Computed values

We ran GFN1-xTB (tight binding) on orthorhombic Al<sub>2</sub>Ga<sub>2</sub>P<sub>3</sub>Sb (Amm2) and found that its shear modulus (Hill average) is 33.41 GPa, its Young's modulus (Hill average) is 86.25 GPa, its Poisson's ratio (Hill average) is 0.291, its Vickers hardness (empirical estimate) is 5.045 GPa, its longitudinal speed of sound in a polycrystal is 5.531 km/s and its transverse speed of sound in a polycrystal is 3.004 km/s.
When tetragonal Au<sub>4</sub>Si (I-42m) is calculated with PET-OMat-S (machine-learned potential) (remark: without LO-TO splitting), the highest zone-center phonon is 298 cm-1.
When NaCa2AsO (P4/mmm) is calculated with GGA-PBEsol (remark: without LO-TO splitting), the highest zone-center phonon is 453 cm-1.
When K2NaAu3C6 (C2/m) is calculated with CAM-B3LYP, the calculated band gap is 5.14 eV.